Calculations on a neutral vacant magnesium site (site 5 of 5) in Ag1 In1 Mg14 (P4/mmm) (calculated in a cell of 32 atoms) with r²SCAN yield a D(E) averaged from about 0.4 eV below to about 0.4 eV above E<sub>F</sub> of 0.410 states/eV per atom.
With r²SCAN, we obtain for a neutral vacant germanium site (next to 1 Mo, 5 Si and 4 W) in ordered W<sub>0.75</sub>Mo<sub>0.25</sub>GeSi (P4mm) (48-atom cell, μ<sub>i</sub> = μ<sub>i</sub>(pure element)) an energy of formation of 1.72 eV.
Calculations on O4 Pt1 Se1 (Cmcm) with HSE06 yield a theoretical band gap E<sub>g</sub> of 1.60 eV.
With Hartree-Fock, we obtain for Ba2 F2 Na2 S1 Se1 (Imma) a theoretical band gap E<sub>g</sub> of 10.27 eV.
Calculations on Co substituting for Au (site 4 of 4) in Au9CuIn2 (P4/mmm) (1 in 18) with MACE-MPA-0 (machine-learned potential) yield a ΔE<sub>sub</sub> of 0.84 eV.
Calculations on vanadium on the hafnium site in Hf3 La2 O9 (I23) (1 out of 6) with GW (G0W0@r²SCAN) yield a theoretical largest gap near E<sub>F</sub> of 2.265 eV and a theoretical occupied-unoccupied gap of 1.999 eV.
Calculations on La2PtPd5 (Pbam) with r²SCAN yield a D(E) averaged from about 0.4 eV below to about 0.4 eV above E<sub>F</sub> of 0.287 states/eV per atom.
With PBEsol, we obtain for Rh1 Sb1 Y1 (F-43m) a C<sub>44</sub> of 36.51 GPa, a Voigt-Reuss-Hill Poisson ratio ν<sub>VRH</sub> of 0.323, a longitudinal sound velocity v<sub>l</sub> (polycrystalline) of 4.677 km/s, an aggregate shear-wave velocity V<sub>S</sub> of 2.392 km/s and a Debye characteristic temperature from elastic data of 282.6 K.
With PBEsol+D3, we obtain for GaAlS3 (Cmc21) a theoretical E<sub>g</sub>^dir of 2.562 eV.
Calculations on As substituting for O (site 4 of 4) in BaH2I2O7 (C2/c) (1 in 14) with HSE06 yield a theoretical occupied-unoccupied gap of 1.715 eV, a total magnetization of the cell of 1 Bohr magnetons and a maximum site-projected spin moment of 0.270 Bohr magnetons.
Calculations on a slab cut parallel to the (10-10) plane of ordered Ba<sub>0.5</sub>Sr<sub>0.5</sub> (~11 Å thick, outermost Ba replaced by Eu) with HSE06 yield a magnetic moment of 1.33 μB per atom.
With HSE06, we obtain for Y2Ni2Al3Ga (Cm) a D(E) averaged from about 0.4 eV below to about 0.4 eV above E<sub>F</sub> of 0.342 states/eV per atom, a polycrystalline shear modulus in the Voigt-Reuss-Hill approximation of 60.90 GPa, a Young's modulus (Voigt–Reuss–Hill average) of 150.9 GPa, a Γ-point frequency of the computational cell's topmost phonon branch of 354.9 cm⁻¹, a formation energy referenced to the Cmcm phases of YNiGa<sub>2</sub> and YNiAl<sub>2</sub> of -1.490 meV/atom and a Voigt-Reuss-Hill Poisson ratio ν<sub>VRH</sub> of 0.239.